Calculated properties

a vacuum-separated Hf0.5Zr0.5O2 (110) slab containing 6 cation planes and constructed from the tetragonal structure (space group P42/nmc) (indexed with a = 3.6 Å, b = 3.6 Å, c = 5.2 Å, Hf and Zr on alternating planes, each surface with 2 added O in peroxide form per 26 Å²) was studied in one-shot HSE06 on r2SCAN+rVV10 orbitals and geometries (remark: this method missed its lab check; it may have no barrier to the lower form; only metastable; the k-mesh can miss a band edge), where its ionisation energy (from the bulk band edge, mean of both faces) equals 9.18 eV.

a free-standing (010) film of 2 cation layers cut from polar orthorhombic (Pca21) ZrO2 (polar axis c, with 2 × (O replaced by 2 F) on each face per 27 Å² cell) was studied in r2SCAN+rVV10 (remark: not checked against measurements; it may have no barrier to the lower form; only metastable; the k-mesh can miss a band edge), where its ionisation energy (mean of both faces) equals 10.32 eV, its electron affinity (mean of both faces) equals 4.83 eV and its calculated band gap (counting any surface states) equals 5.5 eV.